DFT results

Within r²SCAN+rVV10, a free-standing (111) slab of cubic (Fm-3m) ZrO2 with 4 cation layers (adsorbate-free, no symmetry breaking allowed) (remark: not checked against measurements; keeps its phase only while its symmetry is held; the k-mesh can miss a band edge) is found to have an ionisation energy (mean of both faces) of 7.22 eV, an electron affinity (mean of both faces) of 3.11 eV and a calculated band gap (counting any surface states) of 4.11 eV.

Within one-shot HSE06 on r²SCAN+rVV10 orbitals and geometries, a free-standing Hf0.5Zr0.5O2 slab (parent phase: monoclinic P21/c, orientation: (110), cation layers: 8) (5 H2O adsorbed on each side of the slab per 38 Å² cell, alternating Hf and Zr cation planes) (remark: this method missed its lab check; some molecules are loosely bound and turn easily; sensitive to the arrangement of H; the k-mesh can miss a band edge) is found to have an ionisation energy (from the bulk band edge, face with the higher vacuum level) of 7.57 eV and an ionisation energy (from the bulk band edge, face with the lower vacuum level) of 7.33 eV.

Within one-shot HSE06 on r²SCAN+rVV10 orbitals and geometries, a free-standing (111) film of 4 cation layers cut from polar orthorhombic (Pca21) HfO2 (polar axis c, with 1 × (F⁻ added on the positive face and O replaced by F on the negative face) per 45 Å² cell) (remark: this method missed its lab check; the k-mesh can miss a band edge) is found to have an ionisation energy (from the bulk band edge, polarization's positive face) of 8.68 eV and an ionisation energy (from the bulk band edge, polarization's negative face) of 8.09 eV.